{"compound": "Ti2MnCo6As6", "space_group": "R-3", "method": "BEEF-vdW", "remark": "doubtful: it includes the strain energy of another functional's geometry", "ΔH_mix relative to TiCo2As2 (P-3m1) and MnCo2As2 (P-3m1) [meV atom⁻¹]": -0.237}